DFT results

ωB97X-D3(BJ) run on vapor-phase oxidative addition of HF at the metal center of Ru(dmbd)(CO)2 leading to RuH(dmbd)F(CO)2, dmbd: 2,3-dimethylbutadiene finished: F···H distance for the cleaved bond in the product = 2.48 angstrom, product Mayer bond order for the broken fluorine–hydrogen bond = 0.00, newly formed Ru–F bond distance in the product = 2.05 angstrom, Mayer bond order of the new Ru-F bond in the product = 0.53, newly formed Ru–H bond distance in the product = 1.57 angstrom, Mayer bond order of the new Ru-H bond in the product = 0.89